[HSE06@PBE] wurtzite AlN [P63mc], (10-10) surface, 10.8 Å film: E_vac − E_VBM = 6.58 eV; vs experiment: AlN (P63mc): ionisation energy 9.5 eV (air-exposed epitaxial film, unchanged after sputter and anneal, synchrotron ARUPS)
[MACE-MPA-0 (machine-learned potential)] Al4PAs3 [Cm]: cell volume per atom = 22.7 Å3/atom
[MS2] cubic Hf₄C₃N [No. 221]: cell volume per atom = 12.0 Å3/atom
[HSE06 hybrid DFT] monoclinic HfPt₃S₃Se₅ [No. 6], 2D form, thickness of 2 layers: theoretical electronic band gap = 1.21 eV
[DFT (PBEsol)] monoclinic W₃Ge₂Si₄ [No. 12]: K_0 = 218 GPa
[DFT (PBE)] CeNiAs [P63/mmc], neutral Ni vacancy, 24-atom cell, from the pure elements (remark: doubtful: it includes the strain energy of another functional's geometry): formation enthalpy = 0.67 eV
[DFT (PBE)] orthorhombic RuPt₄ [No. 71], (001) surface plane, 13.8 Å thin film (remark: doubtful: it includes the strain energy of another functional's geometry): specific surface energy = 1.77 J m-2
[PET-OMat-S (machine-learned potential)] Al4HfZrC5 [Cm], Hg substituting for Al (site 1 of 4), 1 in 12: ΔE_sub = 5.32 eV
[HSE06@PBE] CaZnO2 [P-4m2]: theoretical largest spacing between adjacent energy levels near the Fermi level = 2.890 eV, theoretical energy gap between occupied and unoccupied states = 2.890 eV
[DFT (PBE)] wolframite-type indium orthotantalate, (001) surface plane, 5.2 Å thin film: E_vac − E_VBM = 6.93 eV
[RPBE] orthorhombic ZrSnSe₄ [No. 74], (110) surface plane, 10.9 Å thin film: E_vac − E_VBM = 5.67 eV
[WC] alpha-quartz silicon(IV) oxide, N-for-O substitution (NO), x_N = 5.56%: net spin magnetisation per cell = 1 μB, largest atomic spin magnetic moment = 0.291 μB
[HSE06@PBE] tetragonal GaAl₂SbAs₂ [No. 119], (100) surface plane, 4.2 Å thin film: conduction band minimum below the vacuum level = 3.56 eV
[DFT (PBEsol)] tetragonal Rb₃KH₂F₂ [No. 139], neutral vacancy on the Rb sublattice (VRb) (next to 4 F and 2 H), 32 atoms per supercell, pure elements as reference: formation enthalpy = 3.20 eV
[r2SCAN meta-GGA] SrZn2Cu3 [P6/mmm]: DOS within ~0.4 eV of E_F = 0.360 states/eV per atom, E_mix (ref. SrCu₅ and SrZn₅, both P6/mmm) = -21.32 meV per atom
[PET-OMat-S (machine-learned potential)] In3Al3AsPSb4 [Cm]: polycrystalline shear modulus in the Voigt-Reuss-Hill approximation = 22.80 GPa, Hill Young's modulus E_H = 58.60 GPa, maximum zone-centre vibrational frequency of the computational cell = 331.4 1/cm, E_mix (ref. In₃Al₃As₂Sb₄ and In₃Al₃P₂Sb₄, both Cm) = 0.159 meV per atom
[PBE+D3(BJ)] monoclinic InTaS₂Se₂ [No. 6], 2D form, number of layers: 1: average nearest-neighbor distance = 2.518 Å, height difference Δz between the highest and lowest atoms = 3.098 Å, a-axis lattice constant = 3.631 Å, lattice constant b = 6.723 Å
[DFT (PBEsol)] mullite-type Bi₂Al₄O₉, neutral vacancy on the Al sublattice (VAl) (6-fold site), 30-atom supercell (remark: doubtful: the moment doesn't fit the electron count, so bands are partly filled on this k-mesh): net spin magnetisation per cell = 2.692 μB, largest atomic spin magnetic moment = 0.444 μB
[HSEsol] Zn3Al2S6 [R3], In substituting for Zn, 1 in 9: theoretical largest spacing between adjacent energy levels near the Fermi level = 2.278 eV, theoretical energy gap between occupied and unoccupied states = 0.483 eV, net spin magnetisation per cell = 0.999 μB, largest atomic spin magnetic moment = 0.293 μB
[PBE+D3(BJ)] trigonal MoSTe [No. 164]: a-axis lattice constant = 3.311 Å, unit-cell parameter c = 25.83 Å
[DFT (PBEsol)] monoclinic Na₂ZnSnO₄ [No. 12]: formation energy from the elements = -1.69 eV/atom
[HSE06 hybrid DFT] Sb₂Se₂Te, 2D form (remark: doubtful): E_vac − E_VBM = 5.20 eV
[rev-vdW-DF2] hexagonal MoSSe [No. 187], neutral vacancy on the Mo sublattice (VMo) (next to 6 S), 24-atom supercell (remark: doubtful: the moment doesn't fit the electron count, so bands are partly filled on this k-mesh): net spin magnetisation per cell = 1.79 μB, largest atomic spin magnetic moment = 0.248 μB
[DFT (PBEsol)] cubic BaMg₂Tl [No. 225] (remark: without LO-TO splitting): ω_max(Γ) = 187 1/cm